Task: estimate the SCAN result for LiAu (R-3m).
Answer: density of states within about 0.2 eV of the Fermi level 0.281 states/eV per atom and mean Fermi velocity 10.41 10⁵ m/s

Q: What does revTPSS give for rutile TaO2 (P42/mnm) (at 6 GPa)?
A: The density of states within about 0.2 eV of the Fermi level is 0.370 states/eV per atom.